Simulation summary

Sc2TiPt3 [No. 71]
functional: r2SCAN
states at Fermi level with spin-orbit coupling: 0.38 per eV per atom
cohesive energy with spin-orbit coupling: 5.90 eV/atom

Ta7Mo [Cmmm]
functional: r2SCAN
states at Fermi level with spin-orbit coupling: 1.13 per eV per atom

La3PtN [No. 62]
functional: r2SCAN
states at Fermi level with spin-orbit coupling: 0.82 per eV per atom
cohesive energy with spin-orbit coupling: 5.47 eV/atom

Sc4AuSnC2 [No. 187]
functional: r2SCAN
states at Fermi level with spin-orbit coupling: 0.34 per eV per atom

K2InSb [No. 57]
functional: r2SCAN+rVV10
states at Fermi level with spin-orbit coupling: 0.08 per eV per atom

Ti2NiIr2CuGa2 [No. 115]
functional: r2SCAN
states at Fermi level with spin-orbit coupling: 0.44 per eV per atom

Tl2CoCr2Se6 [No. 12]
functional: r2SCAN
states at Fermi level with spin-orbit coupling: 0.31 per eV per atom

CaLaPtCu [No. 38]
functional: r2SCAN
states at Fermi level with spin-orbit coupling: 0.69 per eV per atom
cohesive energy with spin-orbit coupling: 4.41 eV/atom

RbBa2Bi3O9 [P-3m1]
functional: r2SCAN
states at Fermi level with spin-orbit coupling: 0.09 per eV per atom

Ti4SnC3 [No. 194]
functional: r2SCAN
states at Fermi level with spin-orbit coupling: 0.33 per eV per atom

La2Pt4BiSb3 [No. 115]
functional: r2SCAN
states at Fermi level with spin-orbit coupling: 0.37 per eV per atom

Pd6AuTe [Fm-3m]
functional: r2SCAN
states at Fermi level with spin-orbit coupling: 0.85 per eV per atom

TaSbS4 [No. 10]
functional: r2SCAN+rVV10
states at Fermi level with spin-orbit coupling: 0.15 per eV per atom

Ir5Ga4Al [No. 123]
functional: r2SCAN
states at Fermi level with spin-orbit coupling: 0.36 per eV per atom

Ag5Au6Sn [No. 71]
functional: r2SCAN
states at Fermi level with spin-orbit coupling: 0.29 per eV per atom

Hf3Zn11 [No. 71]
functional: r2SCAN
states at Fermi level with spin-orbit coupling: 0.41 per eV per atom
cohesive energy with spin-orbit coupling: 2.65 eV/atom